First-principles data

- (101) surface of α-cristobalite SiO₂ with 4.9 Q³ silanols/nm², band of the bend of OH bonded to Si (one mode per cell) at the reacting site after the step O-H* + Hf(OEt)4 → O-Hf(OEt)3* + EtOH, computational cell 1.6 nm² in area: rev-vdW-DF2 (remark: such values missed their lab check in r2SCAN+rVV10; the product may have lower forms) harmonic wavenumber 1122 cm-1